First-principles data

GeSi8C3 (Pmm2, no. 25), point defect V_{Si}^× (site 2 of 5), 48-atom cell, from the pure elements / HSE06 (remark: doubtful: it includes the strain energy of another functional's geometry) / formation energy 1.33 eV
(010)-oriented HgZn2S3 surface (Fdd2, no. 43), 11.7 Å film / PBEsol / ionization energy 5.87 eV
CaAu2Al (R-3m, no. 166) / SG4 / density of states within about 0.2 eV of the Fermi level 0.455 states/eV per atom / mean Fermi velocity 7.903 10⁵ m/s
(001)-oriented FeB-type zirconium monogermanide surface, 10.7 Å film / LDA / calculated band gap 0.00 eV; vs measured: bulk ZrGe (Pnma): band gap 0 eV (metallic, no gap)
niobium monosulfide (P-3m1, no. 164), point defect Cd_{Nb}, 1 in 18 / r2SCAN+SOC / density of states within about 0.4 eV of the Fermi level 0.551 states/eV per atom
Cu8In3Sn (Cm, no. 8) / HSE06 / density of states within about 0.4 eV of the Fermi level 0.156 states/eV per atom
Hf2CoNi2Si4 (P3m1, no. 156) / MS0 / density of states within about 0.4 eV of the Fermi level 0.504 states/eV per atom
Ti5NbNi6Ag3 (Cm, no. 8), far pair / PBEsol / shortest distance between the two Nb atoms 4.474 Å
(001)-oriented PbBrI surface (Pnma, no. 62), 10.6 Å film / HSEsol / ionization energy 7.05 eV
Rb2CrF5 (P4/mmm), neutral F vacancy (5-fold site), 32-atom cell / WC / net spin moment of the cell 1 μB / largest spin moment on one atom 3.519 μB
Cu (Fm-3m), Bi substituting for Cu, 1 in 27 / r2SCAN+SOC (remark: doubtful) / density of states within about 0.4 eV of the Fermi level 0.313 states/eV per atom
full-Heusler FeCo2Ge, point defect Mo_{Ge}, 1 in 8 / PBEsol+DMFT / largest lasting moment of a d shell in the paramagnet 2.567 μB / largest instantaneous moment of a d shell 2.749 μB
(11-20)-oriented ZnGa4As4S surface (R3m, no. 160), 6.0 Å film / PBEsol / calculated band gap 0.35 eV
MgAg6Al (P-6m2), neutral Ag vacancy (site 1 of 2), 24-atom cell / r2SCAN (remark: doubtful) / density of states within about 0.4 eV of the Fermi level 0.308 states/eV per atom
(10-10)-oriented PdNi5 surface (P-62m, no. 189), 15.1 Å film / HSE06 / net magnetic moment 0.80 μB/atom
(110)-oriented SiGe surface (Fmmm, no. 69), 12.7 Å film, hydrogen-capped / HSEsol / ionization energy 4.78 eV